Calculated properties

Q: What does DFT-r2SCAN give for hexagonal MnSb?
A: The ΔHf is -0.23 eV per atom.
In experiments on MnSb (P63/mmc), the formation enthalpy is -27.2 kJ/mol, or -0.141 eV/atom (hexagonal, 298 K).

Q: What does DFT-r2SCAN give for alpha-NaAlO2 in R-3m?
A: The net spin moment is 0.00 μB per atom.